At the SG4 level, SnTiSr4O8 (C2/m, no. 12) (remark: doubtful: it includes the strain energy of another functional's geometry) shows an enthalpy of mixing ΔH_mix from the Cmce end members Sr2SnO4 and Sr2TiO4 of 6.605 meV/atom.